Computed values

Within harmonic transition-state theory on optB88-vdW//rev-vdW-DF2, the surface reaction CCHCCHCH(C)O(ads) + O(ads) → CCHCCCH(C)O(ads) + OH(ads) on Ru(10-15) (remark: the same calculation in rev-vdW-DF2 missed its lab check on barriers) is found to have a log10 of the forward rate constant in s⁻¹ at 200 °C, per site at unit coverages of -4.8, a log10 of the forward rate constant in s⁻¹ at 300 °C, per site at unit coverages of -1.6, a log10 of the forward rate constant in s⁻¹ at 400 °C, per site at unit coverages of 0.8 and a log₁₀(k_−1/s⁻¹), reverse step, per site with θ = 1 for each reacting adsorbate, T = 300 °C of 2.7.